Simulation summary

Substitutional Al in alpha-Sn (12.5% Al-doped) was studied in LDA, where its mean density of states in a window of roughly ±0.4 eV centred on E_F equals 0.392 states/eV per atom.
Within MACE-MPA-0 (machine-learned potential), LiCdTi2Al2Ga2 (Fmm2, No. 42) is found to have a transverse elastic wave velocity in the polycrystal of 3.327 km/s and a Debye temperature Θ_D from the average sound velocity of 434.9 K.